Computed values

* Ir(C₂H₄)(acac)(ads) on Ir(100), acac: acetylacetonate: rev-vdW-DF2 d_min(Ir_ads-Ir_surf) 2.55 angstrom, shortest C-Ir distance (adsorbate C, surface Ir) 2.16 angstrom, shortest O-Ir distance (adsorbate O, surface Ir) 2.00 angstrom, maximum Ir-C bond length within the adsorbate 2.15 angstrom, longest intra-adsorbate C-C bond length 1.51 angstrom, length of the Ir–O bond in the adsorbed state 2.29 angstrom
* wurtzite gallium(III) nitride, Sc on the Ga site adjacent to a Ga monovacancy, charge -1, spin 1, about Cs symmetry, nucleus: Ga with 4 N at 1.88 to 1.97 Å, 3.85 Å from the atom with the most spin: HSE (remark: the isotropic part lacks core polarization) principal value of A(⁶⁹Ga) closest to zero -4.17 MHz, ⁶⁹Ga A-tensor eigenvalue of intermediate magnitude -4.68 MHz, largest-magnitude principal value of the ⁶⁹Ga hyperfine tensor -4.87 MHz